First-principles data

[rev-vdW-DF2] AlHI2/Mo(110) (remark: this method missed its lab check on binding energies; a bond is so stretched that an adsorbate may be little more than its pieces; some starts fell apart, so it may be short-lived): Gibbs free energy change on adsorption (harmonic) at 200 °C and 10 Pa = -2.86 eV, Gibbs free energy change on adsorption (harmonic) at 300 °C and 10 Pa = -2.59 eV, Gibbs free energy change on adsorption (harmonic) at 400 °C and 10 Pa = -2.33 eV
[r2SCAN+rVV10//rev-vdW-DF2] adsorbed Br2 on Si-terminated tetragonal MoSi2(112) (remark: the same calculation in rev-vdW-DF2 missed its lab check on binding energies): Gibbs free energy change on adsorption (harmonic) at 200 °C and 10 Pa = -0.45 eV, Gibbs free energy change on adsorption (harmonic) at 300 °C and 10 Pa = -0.23 eV, Gibbs free energy change on adsorption (harmonic) at 400 °C and 10 Pa = -0.01 eV
[RPBE//rev-vdW-DF2] C2H4 adsorbed on Si-terminated MnP-type RhSi(011) (axes b < a < c) (remark: the same calculation in rev-vdW-DF2 missed its lab check on binding energies): Gibbs free energy change on adsorption (harmonic) at 200 °C and 10 Pa = 0.74 eV, Gibbs free energy change on adsorption (harmonic) at 300 °C and 10 Pa = 0.99 eV, Gibbs free energy change on adsorption (harmonic) at 400 °C and 10 Pa = 1.25 eV
[rev-vdW-DF2] surface-bound SiBrCl3 on (210)-oriented HfSi (silicon termination, axial lengths b < c < a) (remark: this method missed its lab check on binding energies): Gibbs free energy change on adsorption (harmonic) at 200 °C and 10 Pa = 0.51 eV, Gibbs free energy change on adsorption (harmonic) at 300 °C and 10 Pa = 0.76 eV, Gibbs free energy change on adsorption (harmonic) at 400 °C and 10 Pa = 1.01 eV